First-principles data

RPBE on rescaled rev-vdW-DF2 geometries gives an adatom of carbon on the NbSi2(10-12) surface terminated by silicon atoms (1.0 C atoms per nm², energetically preferred site) (remark: the same calculation in rev-vdW-DF2 missed its lab check on pure metals) an adsorption energy (C taken from gaseous CH4 minus 2 H2, negative if exothermic) of 2.21 eV. binary-encounter-Bethe (BEB) theory on Hartree-Fock orbitals with an ωB97M-V threshold predicts that gaseous Ru(allyl)(CO)3 (name: (allyl)tricarbonylruthenium) (remark: not checked against measurements; Hartree-Fock's electronic state may differ from DFT's) has a total electron-impact ionization cross section at 8 eV of 0.0735 Å², a total electron-impact ionization cross section at 10 eV of 0.352 Å², a total electron-impact ionization cross section at 12 eV of 1.07 Å², a total electron-impact ionization cross section at 15 eV of 2.55 Å², a total electron-impact ionization cross section at 20 eV of 5.77 Å² and a total electron-impact ionization cross section at 30 eV of 11.9 Å². r2SCAN gives an O atom (bonded to 3 In; 3.25 Å from the defect) at interstitial H (charge -1; as a hydroxyl; nearest metals Ga at 2.4 Å, Zn at 2.5 Å, In at 3.1 Å, Ga at 3.4 Å and Zn at 3.6 Å) in a-InGaZnO4 (low density, 5.53 g/cc) (remark: such values missed their lab check; a learned potential made the glass; metals trap two of the electrons, and in HSE06 such forms are almost never as stable as charge +1; includes a lasting rearrangement of the glass; the sign means little, as η is near 1) a quadrupole coupling C_Q of ¹⁷O of 3.40 MHz and a field-gradient asymmetry η of 0.98. scalar-relativistic ωB97M-V gives an isolated neutral Cl–Ir atom pair (lowest electronic state found, head-on collision, vs. center-of-mass energy) (remark: not checked against measurements; lacks spin-orbit coupling, which matters here) a distance of closest approach (at 1 eV) of 1.681 Å, a distance of closest approach (at 3 eV) of 1.619 Å, a distance of closest approach (at 10 eV) of 1.483 Å, a distance of closest approach (at 30 eV) of 1.296 Å and a distance of closest approach (at 100 eV) of 1.055 Å. r²SCAN+rVV10 gives an anatase TiO2 supercell of 24 formula units with 2 Ti replaced by Al and 1 O vacancy (most stable ordering identified (P2/m), optimized at zero stress, undistorted anatase axes labeled so that a ≤ b) (remark: not checked against measurements) a lattice constant a of 3.741 Å, a lattice constant b of 3.800 Å, a lattice constant c of 9.575 Å, a volume per formula unit of 34.03 Å³ and a largest deviation of a cell angle from 90° of 0.3 degrees. r2SCAN predicts that a free-standing 0.8 nm diameter [110] nanowire of RhAl in Pm-3m (16-atom Al8Rh8 repeat unit, axial transport at 300 K) (remark: not checked against measurements; very sensitive to the Fermi level) has a ballistic conductance of 3.44 G₀, a ballistic conductance per cross-sectional area of 0.532 ×10¹⁵ S/m², a ratio to the bulk's ballistic conductance per area of 1.29 and a ratio to the bulk's conductivity (at the same constant relaxation time) of 0.984. r²SCAN with semicore states gives an In atom (bonded to 5 O at 2.06 to 2.40 Å) in In-Ga-Zn oxide (amorphous, 2:2:1 metal atomic ratio) (defect-free, melt-quenched sample 3) (remark: such values missed their lab check, which had only other elements; a learned potential made the glass) a quadrupole coupling C_Q of ¹¹⁵In of -330 MHz. PBEsol predicts that the band of the Ru-Mo stretch of Mo bonded to five F and three Ru (mixed with the skeletal bend at Mo bonded to five F and three Ru; motion of the slab's own bonds; one mode per cell) at the reacting site after the step MoF6 → MoF5* + F* on Ru(0001) (clean) (supercell cross-section 1.0 nm²) (remark: the product may have lower forms) has a mean length of the stretching bonds of 2.282 Å. r²SCAN+rVV10 gives the band of the antisymmetric N-H stretch of weakly hydrogen-bonded NH2 bonded to Si (4 modes per cell) at the reacting site before the step N-H* + Hf(MeCp)2Me(OMe) → N-Hf(MeCp)2(OMe)* + CH4 on β-Si3N4(0001) with 6.0 NH2 and 6.0 NH per nm² (1.5 nm² cell) a mean length of the stretching bonds of 1.011 Å, a Cartesian force constant between the bond's two atoms (along the bond) of 41.8 eV/Å² and a hydrogen-bond length from H to N of 2.24 Å. r²SCAN molecular dynamics predicts that the recoil ejection of SiF from the surface of Si(111), with one F on each top Si atom (kick along the outward normal to the group SiF as a whole, which has 3 Si-Si bonds to the surface and whose Si lies 1.61 Å below the highest atom, 1.15 nm² cell at 0 K, one trajectory after a recoil of 7.628 eV) has a force pulling the SiF back (at 9.45 fs) of 3.39 eV/Å, a force pulling the SiF back (at 20.08 fs) of 4.55 eV/Å, a force pulling the SiF back (at 33.76 fs) of 2.21 eV/Å, a force pulling the SiF back (at 50.28 fs) of 0.81 eV/Å, a force pulling the SiF back (at 68.81 fs) of 0.91 eV/Å and a force pulling the SiF back (at 91.69 fs) of 0.43 eV/Å. r2SCAN gives an O atom (bonded to 2 In and 2 Zn; 2.38 Å from the defect) at interstitial H (charge +1; as a hydroxyl; nearest metals Zn at 2.4 Å, Zn at 2.6 Å, Zn at 2.6 Å, In at 2.7 Å and Zn at 2.8 Å) in amorphous ternary oxide containing indium and zinc in a mole ratio of 1 to 2 (remark: not checked against measurements; a learned potential made the glass; without the cell's charged background, about 0.2 eV higher per unit of positive charge; with the core hole its sign may differ) an initial-state O 1s binding-energy shift (relative to its element's mean in the defect-free film) of 0.24 eV and an initial-state O 1s binding-energy shift (relative to the same atom without the defect) of 0.11 eV. RPBE//rev-vdW-DF2 gives TiF4* + AlI2* -> AlFI2* + TiF3* on γ-TiAl(110) with Al termination (remark: this method puts whole depositions too far uphill; may include the slab's own magnetism) a reaction energy (each species adsorbed separately) of 0.49 eV. PBE0-D3(BJ) gives the gas-phase reaction PbEt4 → PbEt3 + Et a bond dissociation enthalpy at 298 K of 204.7 kJ/mol and a reaction entropy at 298 K and 1 bar of 179 J/(mol K). PBE0-D3(BJ)//ωB97X-D3(BJ) predicts that Cl⁻ production by DEA to gas-phase Si(CF3)Cl3 with Si(CF3)Cl2 as the neutral fragment (remark: not checked against measurements) has a thermochemical threshold energy at 0 K of 1.10 eV. r²SCAN on r²SCAN+rVV10 geometries predicts that the reaction Si-CH3 + NH3 → Si-NH2 + CH4 of one molecule with one Si-CH3 bond in organosilicate glass (SiCOH) with CH3/Si = 2/3 (Si27C18O45H54 model) (representative scissile bond of 1.83 Å, attacked Si center bearing 3 O and 1 C, departing C bearing 3 H and 1 Si, angled 108°, 111° and 113° from that bond) (remark: not checked against measurements; the glass is a bond-switching model) has an energy of the molecule beside the bond before it reacts (relative to the free gas and the empty glass) of -0.07 eV. RPBE + transition-state theory with r²SCAN vibrations gives the Al adatom on Al/Y-terminated D019 Al3Y(10-10) (unreconstructed surface, lowest-energy termination) (remark: the same calculation in r2SCAN missed its lab check on pure metals' adatoms) a log10 of the defect's own diffusion coefficient in cm²/s at 300 °C (across [001]) of -20.1, a log10 of the surface mass-transport diffusivity δD in cm³/s at 100 °C (across [001], stoichiometric crystal) of -40.9, a log10 of the surface mass-transport diffusivity δD in cm³/s at 300 °C (across [001], stoichiometric crystal) of -29.7 and a log10 of the surface mass-transport diffusivity δD in cm³/s at 400 °C (across [001], stoichiometric crystal) of -26.5.